Compound & System & Functional & Remark & Result \\
\hline
WOI3 adsorbed on W(110) & - & rev-vdW-DF2 & some starts fell apart, so it may be short-lived & zero-point energy change on adsorption 0.02 eV; net Bader charge on the adsorbate -1.40 e; work function change on adsorption (one adsorbate per 1.14 nm²) -0.78 eV; highest harmonic wavenumber of the adsorbate 594 cm-1 \\
CH3C(CH3)O adsorbed on the (131) surface of C54-phase TiSi2 with mixed Si/Ti termination (lattice parameters a < b < c) & - & rev-vdW-DF2 & - & zero-point energy change on adsorption 0.05 eV; net Bader charge on the adsorbate -1.04 e; work function change on adsorption (one adsorbate per 1.11 nm²) -0.07 eV; highest harmonic wavenumber of the adsorbate 3011 cm-1 \\
PF3 on Si-terminated hexagonal MoSi2(10-11) & - & rev-vdW-DF2 & - & zero-point energy change on adsorption 0.05 eV; net Bader charge on the adsorbate -0.30 e; work function change on adsorption (one adsorbate per 1.07 nm²) 0.17 eV; highest harmonic wavenumber of the adsorbate 805 cm-1 \\
cyclo[CH2CH2CH2CH2CH2] adsorbed on Al/Co-terminated CoAl(110) & - & rev-vdW-DF2 & - & zero-point energy change on adsorption -0.05 eV; net Bader charge on the adsorbate -0.04 e; work function change on adsorption (one adsorbate per 0.91 nm²) -0.66 eV; highest harmonic wavenumber of the adsorbate 2995 cm-1 \\
Ru(10-15) with adsorbed H2 & - & rev-vdW-DF2 & - & zero-point energy change on adsorption 0.07 eV; net Bader charge on the adsorbate -0.07 e; work function change on adsorption (one adsorbate per 1.35 nm²) -0.07 eV; highest harmonic wavenumber of the adsorbate 2384 cm-1 \\
Hdmap adsorbed on Al-terminated θ-CuAl2(001) & Hdmap: 1-dimethylamino-2-propanol & rev-vdW-DF2 & - & zero-point energy change on adsorption 0.04 eV; net Bader charge on the adsorbate -0.31 e; work function change on adsorption (one adsorbate per 1.46 nm²) -1.08 eV; highest harmonic wavenumber of the adsorbate 3024 cm-1 \\
adsorbed SiH3OC(CH3)(CHC(CH3)(O)) on Ir(111) & - & rev-vdW-DF2 & a lower, chelated state may have been missed & zero-point energy change on adsorption -0.02 eV; net Bader charge on the adsorbate -0.16 e; work function change on adsorption (one adsorbate per 1.03 nm²) -1.73 eV; highest harmonic wavenumber of the adsorbate 3058 cm-1 \\
AlF* on Al/Ir-terminated IrAl(110) & - & rev-vdW-DF2 & - & zero-point energy change on adsorption 0.05 eV; net Bader charge on the adsorbate 1.13 e; work function change on adsorption (one adsorbate per 1.02 nm²) 0.37 eV; highest harmonic wavenumber of the adsorbate 837 cm-1 \\
Mo(110) with adsorbed N2 & - & rev-vdW-DF2 & - & zero-point energy change on adsorption 0.02 eV; net Bader charge on the adsorbate -1.41 e; work function change on adsorption (one adsorbate per 1.12 nm²) 0.04 eV; highest harmonic wavenumber of the adsorbate 1111 cm-1 \\
N(CH3)3* on Al/Ni-terminated NiAl(110) & - & rev-vdW-DF2 & - & zero-point energy change on adsorption 0.07 eV; net Bader charge on the adsorbate -0.09 e; work function change on adsorption (one adsorbate per 0.94 nm²) -1.22 eV; highest harmonic wavenumber of the adsorbate 3018 cm-1 \\
surface-bound HCHO on aluminum-terminated Al3Ti(110) & - & rev-vdW-DF2 & - & zero-point energy change on adsorption 0.09 eV; work function change on adsorption (one adsorbate per 1.4 nm²) -0.11 eV; highest harmonic wavenumber of the adsorbate 2966 cm-1 \\
NCCHO adsorbed on Cu(111) & - & rev-vdW-DF2 & - & zero-point energy change on adsorption 0 eV; net Bader charge on the adsorbate -0.69 e; work function change on adsorption (one adsorbate per 0.9 nm²) -0.35 eV; highest harmonic wavenumber of the adsorbate 2911 cm-1 \\